Simulation summary

Calculations on ordered K$_{0.5}$Na$_{0.5}$I in R$\bar{3}$m (+3% equibiaxial strain in (0001)) with RPBE yield a calculated direct band gap of 3.582 eV. With DFT-PBEsol, we obtain for a nanosheet of MoSSe (in-plane strain: +2%, biaxial) a lowest zone-center optical phonon frequency (negative if imaginary) of 124.7 1/cm.